{"formula": "formation of MoOCl₂ and HCl from MoOCl₃ and a free H atom via gas-phase abstraction", "xc": "r2SCAN-D4//ωB97X-D3(BJ)", "remark": "the same calculation in ωB97M-V missed its lab check on activation energies", "ΔH‡ (298 K, triplet path, vs. separated reactants) [kJ mol⁻¹]": -6.8}
{"formula": "gas-phase reaction ZrEt(OMe)3 → ZrH(OMe)3 + C2H4", "xc": "r2SCAN-D4//PBE0-D3(BJ)", "remark": "not checked against measurements", "one-step activation enthalpy at 298 K [kJ mol⁻¹]": 127.1}